Formula  Symmetry  Theory  Result
monoclinic Tm12SbTe20  P2/m  r²SCAN+rVV10  density 7.08 g/cm³; energy above competing phases 38 meV/atom; states at Fermi level 0.22 per eV per atom
tetragonal Na2InGaGe4N8  P-4  r²SCAN+rVV10  density 5.39 g/cm³; energy above competing phases 94 meV/atom; cohesive energy 4.22 eV/atom